CuZnAuSiTe₄ (I4̄) | AMSET without the carriers' screening of phonons (r2SCAN's bands fitted to HSE06's, with spin-orbit coupling) | AMSET-calculated mobility at 300 K for an electron concentration of 10¹⁹ cm⁻³ 277 cm²/(V s)
NF₃ (P2₁3), (110) face | r2SCAN+rVV10 | ionisation energy 8.90 eV
AlV₃O₆F₂ (Pmm2) | hybrid DFT (HSE06) | calculated E_gap 2.14 eV
HoMgRuH₆ (F4̄3m) | DFT (r2SCAN) (remark: 4f moments left out) | magnetic moment per atom 0.00 μB per atom